{"formula": "wurtzite AlN", "sg": "P63mc", "case": "B on Al's site next to a vacancy of N, charge 0, Cs symmetry", "xc": "HSE06 at r2SCAN's lattice", "mean separation of the defect's boron atom from 3 neighbouring nitrogen atoms [Å]": 1.616}
{"formula": "Ge(100)-(2×1) with one OH and one H coadsorbed on each dimer in a non-alternating arrangement along the row", "case": "surface Ge atom (bonded to 3 Ge, and to Cl of the adsorbate; 1.7 Å below the adsorbate-free surface's top heavy atom) beside reacted HfCl4 (split into Cl3HHfO (with OH from the slab, on O) and Cl (on Ge)), coverage 0.78 per nm²", "xc": "r2SCAN on r2SCAN+rVV10 geometries", "remark": "other products may be lower", "Q_Bader of Ge (ground state) [e]": 0.43, "Ge Bader charge (core-hole state, incl. hole charge) [e]": 0.18}
{"formula": "clean MgO(100) slab", "case": "B atom (in B2H6; bonded to 3 H, and to O and 2 Mg of the surface) of reacted B2H6 (rearranged), coverage 0.71 per nm²", "xc": "PBEsol ΔSCF on r2SCAN+rVV10 geometries", "remark": "not checked against measurements; other products may be lower", "BE(B 1s) − BE(B 1s, B bonded to 4 H and B in B2H6 gas) [eV]": -1.90}
{"formula": "conversion of adsorbed dicarbonyl(cyclopentadienyl)ethylruthenium to Ru(CH3CH)Cp(CO)2* + H* on Ru(0001) precovered by 5.0 C2H5 per nm²", "case": "1.59 nm² cell", "xc": "r2SCAN+rVV10//rev-vdW-DF2", "remark": "the same calculation in rev-vdW-DF2 missed its lab check on clean surfaces' barriers; the layer rearranges into a higher form than its reference, and a lower one may exist; the search may have missed a lower arrangement of the layer; any barrier to entering the layer is left out", "transition-state level on the energy profile, with the gas-phase reactant as zero [eV]": -1.05}
{"formula": "rutile GeO2:F (P42/mnm) with F_O on 2.08% of O sites, 1.5×10²¹ cm⁻³", "case": "periodic array of neutral dopants, at the undoped r2SCAN lattice", "xc": "r²SCAN", "remark": "the same calculation in HSE06 missed its lab check", "SOC-induced change in the optical effective mass (undoped host, rigid-band approximation, same electron concentration) [%]": 0.0}
{"formula": "CH3C(CH)O(ads) → CH3C(C)O(ads) + H(ads) on the Pt(111) surface", "xc": "RPBE//rev-vdW-DF2", "remark": "not checked against measurements", "reaction energy with each species adsorbed separately [eV]": -0.24}
{"formula": "amorphous Ga-Zn-O with Ga:Zn = 1:1", "case": "Ga atom (bonded to 4 O; 3.31 Å from the defect) at an O vacancy holding one H (charge -1; as H on metal; the missing O was bonded to 2 Ga and 1 Zn; nearest metals Ga at 1.2 Å, Ga at 1.7 Å, Zn at 2.7 Å, Ga at 3.5 Å and Zn at 3.6 Å)", "xc": "LAK on r2SCAN geometries", "remark": "such values missed their lab check; a learned potential made the glass; metals trap two of the electrons; the sign means little, as η is near 1", "⁷¹Ga QCC (C_Q) [MHz]": -14.0}
{"formula": "clean Pd(111)", "case": "O atom (bonded to C, and to Pd of the surface) of intact adsorbed Mo(CO)6, coverage 0.95 per nm²", "xc": "r2SCAN ΔSCF on r2SCAN+rVV10 geometries", "remark": "its lab check passed, but had no case like this; at best metastable, as a reacted form is lower", "O 1s binding energy (referenced to the Fermi level, calibrated to one measured line) [eV]": 530.75}
{"formula": "clean W(110)", "case": "surface W atom (bonded to H and 10 W, and to 2 C of the adsorbate; 0.1 Å above the adsorbate-free surface's top heavy atom; one of 2 alike) beside the adsorbed product of the step ZnEt* → Zn* + Et* (earlier: ZnEt2 dissociates at its bond to Et), coverage 0.88 per nm²", "xc": "RPBE ΔSCF on r2SCAN+rVV10 geometries", "remark": "its lab check passed, but had no case like this; the product may have lower forms", "W 4f7/2 binding energy (referenced to the Fermi level, calibrated to one measured line) [eV]": 31.36, "W 4f7/2 binding energy shift relative to the substrate peak [eV]": -0.03}
{"formula": "the reaction Mo(N(CH3)2)3(NH2)* + H* → Mo(N(CH3)2)2(NH2)* + HN(CH3)2* on Mo/N-terminated β-Mo2N(001)", "xc": "harmonic transition-state theory on RPBE//rev-vdW-DF2", "remark": "the saddle is only one stage's, and another may be higher; DFT didn't follow the whole path", "log10 of the forward rate constant in s⁻¹ at 200 °C, per site at unit coverages": -4.8, "log10 of the forward rate constant in s⁻¹ at 300 °C, per site at unit coverages": -1.7, "log10 of the forward rate constant in s⁻¹ at 400 °C, per site at unit coverages": 0.5, "log10 of the site-normalized backward rate constant in s⁻¹ at unit coverages, 300 °C": -7.7}
{"formula": "α-quartz germanium dioxide", "sg": "P3121", "case": "Y(Ge)–Si(Ge) center, charge -1, C1 symmetry, local vibrational mode: the 2nd highest of 7, in a phonon gap", "xc": "r²SCAN", "remark": "the structure may be metastable in r2SCAN", "KE(defect Si)/KE(mode)": 0.27, "normalized kinetic energy distribution (KED) weight in the mode for a neighboring O atom 1.65 Å away from the defect's Si": 0.27, "fraction of the mode's kinetic energy on an O atom 1.64 Å from the defect's Si (larger fraction of 2 such atoms)": 0.21, "kinetic energy fraction of the mode localized on a Ge atom near the defect": 0.07, "proportion of the vibrational mode's kinetic energy carried by an O neighbour 1.64 Å away from the Si of the defect (lesser share of 2 such neighbours)": 0.06, "vibration angle of the defect's Si atom with respect to the c-axis [°]": 60}
{"formula": "a shorted capacitor of wurtzite Al0.67Sc0.33N (0001) between Mo(110) electrodes", "case": "8 cation planes thick, ordered alloy with zigzag chains of the rarer cation, bcc Mo strained to fit the film, abrupt single-domain model, with Sc in place of all the outermost cations at its top interface, at the top electrode", "xc": "PBEsol with a finer k-mesh on r2SCAN+rVV10 geometries", "remark": "the same calculation in r2SCAN+rVV10 missed its lab check; carriers spilled into the film in r2SCAN+rVV10, so barriers and fields reflect a pinned band edge, not the interface; includes any change in the interface's bonding", "n-type Schottky barrier for P away from the electrode relative to P toward it [eV]": -2.36}